Compound	Space group	Method	Remark	Bulk elastic modulus [GPa]
ZrSn3O8	Immm, no. 71	DFT (r2SCAN)	-	208
Ca5SSe4	Immm	DFT (r2SCAN)	-	54
TaNbN	P4/nmm	hybrid DFT (HSE06)	-	280
Fe2CoZn	P4mm	PET-OMat-S (machine-learned potential)	doubtful: it relaxed to a cell whose proportions differ from the given one's by over 8%	138
Sc2SSe2	C2/m, no. 12	DFT (PBEsol)	-	56
Cu2SnCl6	R-3, no. 148	DFT (LDA)	-	30
CdFe2SiP	I4mm, no. 107	DFT (PBEsol)	-	167
Ag2ZnPbTe4	I-4, no. 82	DFT (LDA)	-	49